{"compound": "reconstructed bare m-HfO2 (001), with O swapped for 2 F at 11.4 nm⁻²", "system": "recoil ejection of HfF from the surface, one trajectory at a recoil energy of 22.13 eV, collective outward-normal kick to HfF including bridging ligands, 3 Hf-O, 3 Hf-F and 1 F-Hf surface bonds, Hf 1.41 Å below the highest atom, 1.06 nm² cell, 0 K, departing species defined as the kicked atoms and any ligands hanging on them, excluding any that split off", "method": "r2SCAN molecular dynamics", "remark": "may be off, as the trajectory didn't conserve energy well", "rise of the departing fragment at a time of 12.87 fs [angstrom]": 0.58, "rise of the departing fragment at a time of 23.47 fs [angstrom]": 1.02, "rise of the departing fragment at a time of 37.64 fs [angstrom]": 1.54, "rise of the departing fragment at a time of 53.61 fs [angstrom]": 2.05, "rise of the departing fragment at a time of 71.78 fs [angstrom]": 2.53, "rise of the departing fragment at a time of 92.08 fs [angstrom]": 3.00}